compound	system	functional	remark	¹⁷O quadrupolar coupling constant C_Q [MHz]
low-density amorphous InGaZnO₄ (5.53 g/cm³)	O atom (bonded to 1 Ga and 3 Zn; 3.59 Å from the defect) at an O vacancy (charge +2; the missing O was bonded to 2 In and 1 Ga; nearest metals In at 2.1 Å, In at 2.5 Å, Ga at 2.6 Å, Ga at 3.2 Å and Zn at 3.6 Å)	HSE06 on r2SCAN geometries	such values missed their lab check; a learned potential made the glass; includes a lasting rearrangement of the glass	2.77